[hybrid DFT (HSE06)] bixbyite diindium trioxide [Ia-3], vacant In site, charge 0, spin 1/2, on the In site with 6 O at a mean 2.19 Å, about C2 symmetry, nucleus: In with 5 O at 2.09 to 2.19 Å, 2.51 Å from the atom with the most spin, mean of 2 alike (remark: the isotropic part lacks core polarization): A(¹¹⁵In) principal value (smallest in magnitude) = -27.8 MHz, indium-115 hyperfine tensor eigenvalue with the second-largest absolute value = -29.0 MHz, ¹¹⁵In hyperfine A-tensor eigenvalue with the largest absolute value = -30.1 MHz
[hybrid DFT (HSE06)] monoclinic indium gallium zinc oxide (InGaZnO4) [P2/m], S at the O position, Ga and Zn ordered in rows, charge +3, spin 1/2, on the O site with 3 In and 1 Zn at a mean 2.12 Å, about C1 symmetry, nucleus: In with 6 O at 2.13 to 2.23 Å, 3.42 Å from the atom with the most spin (remark: this charge is never the stable one; the isotropic part lacks core polarization): A(¹¹⁵In) principal value (smallest in magnitude) = -54.4 MHz, indium-115 hyperfine tensor eigenvalue with the second-largest absolute value = -55.3 MHz, ¹¹⁵In hyperfine A-tensor eigenvalue with the largest absolute value = -58.9 MHz